First-principles data

PBE0-D3(BJ)/SMD//B3LYP-D4 with no outer waters run on aqueous conversion of [La(OH)2(H2O)5]⁺ (distorted pentagonal bipyramidal, singlet) to [La(OH)2(H2O)4]⁺ (octahedral, singlet), balanced by liquid water (remark: not checked against measurements) finished: standard Gibbs energy change at 25 °C = -5.8 kJ/mol
DFT-LDA run on Pca2₁ HfO₂ with 12.5% Pr on cation sites, compensated by vacancies on 3.12% of O sites, stress-free, one quasi-random Hf28Pr4O62 cell (remark: not checked against measurements; the polar phase is strongly distorted) finished: mean optical permittivity = 5.07
B2GP-PLYP-D3(BJ)//ωB97X-D3(BJ) run on F⁻ production by DEA to gas-phase ClO₃F with ClO₃ as the neutral fragment (remark: not checked against measurements) finished: thermochemical threshold energy at 0 K = -0.77 eV
ωB97M-V//ωB97X-D3(BJ) run on SnF₄(PH₃)⁻(g, loosely bound complex) → SnF₄⁻(g) + PH₃(g) (remark: not checked against measurements) finished: dissociation energy at 0 K = 0.17 eV
r2SCAN meta-GGA run on amorphous InGaZnO4 of low density (5.24 g/cm³), Zn atom (neighbours O at 1.92, 1.96, 2.04 and 2.21 Å; nearest metal Zn at 2.87 Å; 3.07 Å from the defect) at an O vacancy (charge +2; the missing O was bonded to 2 In and 2 Zn; nearest metals Zn at 2.3 Å, Zn at 3.1 Å, In at 3.1 Å and In at 3.2 Å) (remark: not checked against measurements; a learned potential made the glass; without the cell's charged background, about 0.2 eV higher per unit of positive charge; with the core hole its sign may differ) finished: initial-state Zn 1s binding-energy shift (relative to its element's mean in the defect-free film) = 0.03 eV, initial-state Zn 1s binding-energy shift (relative to the same atom without the defect) = -0.77 eV
HSE06 hybrid DFT run on CuAu-ordered Ga₀.₅Al₀.₅As, H at an interstitial site (Hᵢ), an ordered alloy (remark: a lower state may be missing) finished: highest stable charge = 1 e, lowest stable charge = -1 e
r2SCAN+rVV10//rev-vdW-DF2 run on surface reaction MoH(ads) → Mo(ads) + H(ads) on Si-terminated Mo₃Si(110) (remark: this method puts whole depositions too far uphill) finished: reaction energy (each species adsorbed separately) = 0.33 eV
r2SCAN meta-GGA run on V_O in TiN(001)/m-ZrO₂(010)/TiN(001) with 5.5 additional O/nm², 9.7 Å from the electrode's outer plane at interface 2, in the monoclinic ZrO2, at a site bonded to 4 Zr, 9.2×10¹³ per cm² (remark: one site in one model) finished: charge state at the electrode's Fermi level = 1 e, number of Bader electrons that the electrode gains from the defect = 0.35, shortest distance across the vacancy, Zr-Zr = 3.56 Å